DFT results

Formula, System, Method, Remark, Bonded O–Zn distance [Å], O–Zr bond length to the adsorbate [Å]
hydroxylated wz-ZnO(0001) (5.6 μ-OH nm⁻²), "surface O atom (bonded to Zn, and to Zr of the adsorbate; 0.6 Å above the adsorbate-free surface's top heavy atom) beside the adsorbed product of the step O-H* + ZrCp(NMe2)3 → O-Zr(C5H5)(NMe2)2* + HNMe2, areal coverage of 0.92 per square nanometer", r2SCAN+rVV10, the slab has an unscreened polarization field; the product may have lower forms, 1.90, 1.87